{"compound": "Dy-123 (Cu₃DyBa₂O₇)", "method": "r²SCAN", "field gradient Vzz (Ba) [×10²¹ V/m²]": 10.6, "field gradient's asymmetry (Ba)": 0.97, "quadrupole coupling size (Ba) [MHz]": 60.3, "highest NQR line (Ba) [MHz]": 34.5}
{"compound": "orthorhombic Mg-Mn-Bi compound Mg₁₄MnBi", "space_group": "Amm2", "method": "r²SCAN", "field gradient Vzz (Mn) [×10²¹ V/m²]": 2.47, "field gradient's asymmetry (Mn)": 0.02, "quadrupole coupling size (Mn) [MHz]": 19.7, "highest NQR line (Mn) [MHz]": 5.91, "field gradient Vzz (Bi) [×10²¹ V/m²]": -12.7, "field gradient's asymmetry (Bi)": 0.62}
{"compound": "trigonal Rb₃ICl₂", "space_group": "P3̄m1", "method": "r2SCAN+rVV10", "field gradient Vzz (I) [×10²¹ V/m²]": 5.57, "field gradient's asymmetry (I)": 0.00, "quadrupole coupling size (I) [MHz]": 92.7, "highest NQR line (I) [MHz]": 27.8, "field gradient Vzz (Cl) [×10²¹ V/m²]": -0.55, "field gradient's asymmetry (Cl)": 0.00}
{"compound": "orthorhombic Ti-Nb-Al compound Ti₃Nb₂Al₃", "space_group": "Immm", "method": "r²SCAN", "field gradient Vzz (Nb) [×10²¹ V/m²]": 1.45, "field gradient's asymmetry (Nb)": 0.50, "quadrupole coupling size (Nb) [MHz]": 11.2, "highest NQR line (Nb) [MHz]": 1.83}
{"compound": "LaScSi", "space_group": "P4/nmm", "method": "r²SCAN", "field gradient Vzz (La) [×10²¹ V/m²]": 2.54, "field gradient's asymmetry (La)": 0.00, "quadrupole coupling size (La) [MHz]": 12.6, "highest NQR line (La) [MHz]": 2.71, "field gradient Vzz (Sc) [×10²¹ V/m²]": -0.67, "field gradient's asymmetry (Sc)": 0.00}
{"compound": "rhombohedral Ba₃InCmS₆", "space_group": "R3̄c", "method": "r2SCAN+rVV10", "field gradient Vzz (Ba) [×10²¹ V/m²]": 4.51, "field gradient's asymmetry (Ba)": 0.14, "quadrupole coupling size (Ba) [MHz]": 25.7, "highest NQR line (Ba) [MHz]": 12.9, "field gradient Vzz (In) [×10²¹ V/m²]": -1.75, "field gradient's asymmetry (In)": 0.00}
{"compound": "tetragonal palladium aluminum germanide (Pd₅AlGe)", "space_group": "P4/mmm", "method": "r²SCAN", "field gradient Vzz (Al) [×10²¹ V/m²]": -0.50, "field gradient's asymmetry (Al)": 0.00, "quadrupole coupling size (Al) [MHz]": 1.78, "highest NQR line (Al) [MHz]": 0.533, "field gradient Vzz (Ge) [×10²¹ V/m²]": -1.10, "field gradient's asymmetry (Ge)": 0.00}
{"compound": "rhombohedral La-Y-Sc-In compound LaY₂ScIn₄", "space_group": "R3̄m", "method": "r²SCAN", "field gradient Vzz (Sc) [×10²¹ V/m²]": 0.29, "field gradient's asymmetry (Sc)": 0.00, "quadrupole coupling size (Sc) [MHz]": 1.56, "highest NQR line (Sc) [MHz]": 0.334}
{"compound": "monoclinic SnIn₂Br₂Cl₂", "space_group": "C2/m", "method": "r2SCAN+rVV10", "field gradient Vzz (Br) [×10²¹ V/m²]": 13.9, "field gradient's asymmetry (Br)": 0.03, "quadrupole coupling size (Br) [MHz]": 103, "highest NQR line (Br) [MHz]": 51.7, "field gradient Vzz (Cl) [×10²¹ V/m²]": -4.93, "field gradient's asymmetry (Cl)": 0.92}
{"compound": "hexagonal Y₃LiGeS₇", "space_group": "P6₃", "method": "r²SCAN", "field gradient Vzz (Li) [×10²¹ V/m²]": 0.00, "field gradient Vzz (Y) [×10²¹ V/m²]": -6.03, "field gradient's asymmetry (Y)": 0.30, "field gradient Vzz (Ge) [×10²¹ V/m²]": -1.26, "field gradient's asymmetry (Ge)": 0.00, "quadrupole coupling size (Ge) [MHz]": 5.98}
{"compound": "tetragonal ordered TiTa₂.₅Nb₀.₅", "space_group": "I4/mmm", "method": "r²SCAN", "field gradient Vzz (Ti) [×10²¹ V/m²]": 0.66, "field gradient's asymmetry (Ti)": 0.18, "quadrupole coupling size (Ti) [MHz]": 3.94, "highest NQR line (Ti) [MHz]": 0.841, "field gradient Vzz (Nb) [×10²¹ V/m²]": -1.83, "field gradient's asymmetry (Nb)": 0.00}
{"compound": "Y2C", "space_group": "Fd-3m", "method": "r²SCAN", "field gradient Vzz (Y) [×10²¹ V/m²]": -1.34, "field gradient's asymmetry (Y)": 0.00, "field gradient Vzz (C) [×10²¹ V/m²]": -0.72, "field gradient's asymmetry (C)": 0.00}